First-principles data

formula & symmetry & case & theory & remark & result \\
\hline
anatase-type SnO2 & I4_1/amd & biaxially strained by -3% in the (100) plane & PBEsol & - & strain energy per atom 26.31 meV per atom; average in-plane stress (tensile positive) -10.46 GPa \\
orthorhombic ZnMg5O6 & Cmmm & biaxially strained by -0.5% in the (001) plane & PBEsol & - & strain energy per atom 0.558 meV per atom; average in-plane stress (tensile positive) -1.660 GPa \\
Zn4ZrSb2As2 & P4/mmm & +3% biaxial strain in the (001) plane, other dimensions held & PBE & doubtful & strain energy per atom 15.49 meV per atom \\
CdCl2 & - & nanosheet, biaxial strain ε∥ = +0.8% & SevenNet-0 (machine-learned potential) & - & strain energy per atom 0.648 meV per atom; average in-plane stress (tensile positive) 0.287 N/m \\